DFT results

| formula | system | method | remark | mean defect scattering rate of 2 THz phonons [ns⁻¹] | mean defect scattering rate of 3 THz phonons [ns⁻¹] | mean defect scattering rate of 4 THz phonons [ns⁻¹] | mean defect scattering rate of 6 THz phonons [ns⁻¹] | mean defect scattering rate of 8 THz phonons [ns⁻¹] | mean defect scattering rate of 12 THz phonons [ns⁻¹] |
|---|---|---|---|---|---|---|---|---|---|
| 4H-silicon carbide | silver substituting for silicon, 4H polytype, hexagonal (h) Si site, neutral, 3 unpaired electrons, 1e20 defects/cm³ | r2SCAN + T-matrix and Boltzmann transport | this method missed its lab check; leaves out scattering by the defect's spin or reorientation | 1.5 | 34 | 650 | 54 | 72 | 100 |